DFT results

| compound | space group | system | method | remark | result |
|---|---|---|---|---|---|
| HfO2 | Pca21 | complex formed by a scandium dopant on a hafnium site and a scandium dopant on a hafnium site, ground-state structure at each charge state q | HSE06 | not checked against measurements | ΔE_f (q = 0) at a hydrostatic volume change ΔV/V_0 = -1.5% 71 meV; ΔE_f (q = 0) at a hydrostatic volume change ΔV/V_0 = +1.5% -78 meV; formation energy at -2% (001) biaxial strain relative to the unstrained crystal, q = 0 -37 meV; formation energy at +2% (001) biaxial strain relative to the unstrained crystal, q = 0 -18 meV; strain-induced shift in formation energy for charge state q = 0, uniaxial stress along [100], ε = -1% -52 meV; strain-induced shift in formation energy for charge state q = 0, uniaxial stress along [100], ε = +1% 46 meV |
| zinc-blende GaAs | F-43m | complex formed by a hydrogen interstitial defect and a zinc dopant on a gallium site, ground-state structure at each charge state q | HSE06 | - | ΔE_f (q = 0) at a hydrostatic volume change ΔV/V_0 = -1.5% 71 meV; ΔE_f (q = 0) at a hydrostatic volume change ΔV/V_0 = +1.5% -70 meV; change in defect formation energy at +2% biaxial strain in the (001) plane, most favorable orientation, charge state 0 -120 meV; strain-induced shift in formation energy for the lowest-energy defect orientation, uniaxial stress along [110], -1% strain, q = 0 20 meV; strain-induced shift in formation energy for the lowest-energy defect orientation, uniaxial stress along [110], +1% strain, q = 0 -37 meV |
| zinc-blende ZnSe | F-43m | Pb on Zn's site, in its lowest form at each charge | HSE06 | not checked against measurements | hydrostatic strain-induced shift in formation energy for charge state q = +2 at ΔV/V = -1.5%, with E_F at the valence band maximum 146 meV; hydrostatic strain-induced shift in formation energy for charge state q = +2 at ΔV/V = +1.5%, with E_F at the valence band maximum -142 meV; change in defect formation energy at -2% biaxial strain in the (001) plane for charge state +2, with the Fermi level at the VBM 279 meV; change in defect formation energy at +2% biaxial strain in the (001) plane for charge state +2, with the Fermi level at the VBM 29 meV; ΔE_f (q = +2, E_F = E_VBM) at -1% strain under uniaxial stress along [110] 130 meV; ΔE_f (q = +2, E_F = E_VBM) at +1% strain under uniaxial stress along [110] 10 meV |
| cubic BAs | F-43m | complex formed by a hydrogen interstitial defect and a beryllium dopant on a boron site, ground-state structure at each charge state q | HSE06 | the pair may not be bound; not checked against measurements | hydrostatic strain-induced shift in formation energy for charge state q = -2 at ΔV/V = -1.5%, with E_F at the valence band maximum 162 meV; hydrostatic strain-induced shift in formation energy for charge state q = -2 at ΔV/V = +1.5%, with E_F at the valence band maximum -162 meV; formation energy relative to the unstrained crystal at -2% biaxial strain in the (001) plane, most stable orientation, defect charge -2, Fermi energy at the valence band edge 84 meV; formation energy relative to the unstrained crystal at +2% biaxial strain in the (001) plane, most stable orientation, defect charge -2, Fermi energy at the valence band edge -735 meV; formation enthalpy change of the defect in charge state -2 with uniaxial loading along [110] to -1% strain, preferred orientation, Fermi energy at the valence-band edge -89 meV; formation enthalpy change of the defect in charge state -2 with uniaxial loading along [110] to +1% strain, preferred orientation, Fermi energy at the valence-band edge -210 meV |
| CuAu-I ordered In0.5Ga0.5As | P-4m2 | hafnium dopant on a gallium site, alloy with ordered site occupancies, energetically preferred defect structure taken separately for each charge | HSE06 | not checked against measurements | hydrostatic strain-induced shift in formation energy for charge state q = +1 at ΔV/V = -1.5%, with E_F at the valence band maximum 80 meV; hydrostatic strain-induced shift in formation energy for charge state q = +1 at ΔV/V = +1.5%, with E_F at the valence band maximum -76 meV; change in defect formation energy at -2% biaxial strain in the (001) plane for charge state +1, with the Fermi level at the VBM 216 meV; change in defect formation energy at +2% biaxial strain in the (001) plane for charge state +1, with the Fermi level at the VBM -173 meV; change in defect formation energy at -1% strain under uniaxial stress along [100] of the tetragonal cell for charge state +1, Fermi level at the VBM 90 meV; change in defect formation energy at +1% strain under uniaxial stress along [100] of the tetragonal cell for charge state +1, Fermi level at the VBM -18 meV |
| wurtzite BeO | - | complex formed by a lithium dopant on a beryllium site and a boron dopant on a beryllium site, ground-state structure at each charge state q | HSE06 | the pair may not be bound; not checked against measurements | hydrostatic strain-induced shift in formation energy for charge state q = -2 at ΔV/V = -1.5%, with E_F at the valence band maximum 241 meV; hydrostatic strain-induced shift in formation energy for charge state q = -2 at ΔV/V = +1.5%, with E_F at the valence band maximum -243 meV; change in defect formation energy at -2% biaxial strain in the (001) plane for charge state -2, with the Fermi level at the VBM 532 meV; change in defect formation energy at +2% biaxial strain in the (001) plane for charge state -2, with the Fermi level at the VBM -820 meV; formation enthalpy change of the defect in charge state -2 with uniaxial loading along [100] to -1% strain, preferred orientation, Fermi energy at the valence-band edge 53 meV; formation enthalpy change of the defect in charge state -2 with uniaxial loading along [100] to +1% strain, preferred orientation, Fermi energy at the valence-band edge -194 meV |
| monoclinic ZrO2 | P21/c | Mg on Zr's site next to Ta on Zr's site, in its lowest form at each charge | HSE06 | the supercell may bias an open shell's anisotropy; not checked against measurements | hydrostatic strain-induced shift in formation energy for charge state q = -2 at ΔV/V = -1.5%, with E_F at the valence band maximum -18 meV; hydrostatic strain-induced shift in formation energy for charge state q = -2 at ΔV/V = +1.5%, with E_F at the valence band maximum 50 meV; change in defect formation energy at -2% biaxial strain in the (001) plane for charge state -2, with the Fermi level at the VBM 68 meV; change in defect formation energy at +2% biaxial strain in the (001) plane for charge state -2, with the Fermi level at the VBM -33 meV; ΔE_f (q = -2, E_F = E_VBM) at -1% strain under uniaxial stress along [100] 65 meV; ΔE_f (q = -2, E_F = E_VBM) at +1% strain under uniaxial stress along [100] -63 meV |
| wurtzite GaN | P63mc | As on N's site next to Mg on Ga's site, in its lowest form at each charge | HSE06 | not checked against measurements | ΔE_f (q = 0) at a hydrostatic volume change ΔV/V_0 = -1.5% 348 meV; ΔE_f (q = 0) at a hydrostatic volume change ΔV/V_0 = +1.5% -342 meV; formation energy at -2% (001) biaxial strain relative to the unstrained crystal, q = 0 966 meV; formation energy at +2% (001) biaxial strain relative to the unstrained crystal, q = 0 -932 meV; strain-induced shift in formation energy for charge state q = 0, uniaxial stress along [100], ε = -1% 160 meV; strain-induced shift in formation energy for charge state q = 0, uniaxial stress along [100], ε = +1% -163 meV |